compound	symmetry	case	method	remark	result
Hf2Ti2NiPd	Pmn2_1, orthorhombic	-	r2SCAN meta-GGA	-	ΔH_f -0.4 eV per atom
Ba4Te2PS7	P1, triclinic	near configuration	r2SCAN meta-GGA	doubtful: the reference from which the result counts may be unsound	pair binding energy (negative = bound) -3.906 eV
Ag2BiO3	Pnn2, orthorhombic	-	HSE06 hybrid DFT	-	ΔH_f -0.5 eV per atom
HfCu2Al	P6_3/mmc, hexagonal	(10-10) facet, d_slab = 7.2 Å	rev-vdW-DF2	doubtful: it includes the strain energy of another functional's geometry	E_surf 2.4 J/m2
ordered RbMg0.5Zn0.5F3	P4/mmm, tetragonal	point defect Mg(i)[0], 30-atom supercell, elemental reference states	HSE06 hybrid DFT	doubtful: it includes the strain energy of another functional's geometry	E_f 2.1 eV
Ti2N	P-31m, trigonal	(10-11) facet, d_slab = 6.5 Å	DFT (PBEsol)	-	near-Fermi-level density of states (DOS, window half-width ≈ 0.2 eV) 0.913 states/eV per atom
In7Te10	R32, rhombohedral	point defect Ge(In) (site 3 of 3), site fraction 1/14	DFT-LDA	doubtful	total magnetization of the cell 0.403 μB; largest atomic spin magnetic moment 0.083 μB
MgZrRh	P4/nmm, tetragonal	-	PET-OMAD-S (machine-learned potential)	-	cell volume per atom 18 A^3/atom
Cd3SeTe2	Cc	Br substituting for Se, 1 in 6	BEEF-vdW	-	calculated widest gap in the density of states around E_F 0.580 eV; calculated gap between the highest occupied and lowest unoccupied levels 0.000 eV
Ruddlesden-Popper Rb3Cd2Cl7	-	-	SevenNet-l3i5 (machine-learned potential)	-	ΔH_f -1.6 eV per atom
Ni5Sn	R32, rhombohedral	point defect Sn(Ni)[0] (next to 10 Ni and 2 Sn), simulation box of 24 atoms	r2SCAN meta-GGA	-	near-Fermi-level density of states (DOS, window half-width ≈ 0.4 eV) 1.045 states/eV per atom; DOS spin polarization near E_F -29.85 %; largest atomic spin magnetic moment 0.436 μB
TiAl2	Pmmn, orthorhombic	-	PET-MAD-S 1.6 (machine-learned potential)	-	ΔH_f -0.2 eV per atom